the reaction acac* + CH3OH* → Hacac* + CH3O* on Ru(10-15), Hacac: acetylacetone (enol), acac: acetylacetonate; rev-vdW-DF2 (remark: not checked against measurements); reaction energy with each species adsorbed separately -0.21 eV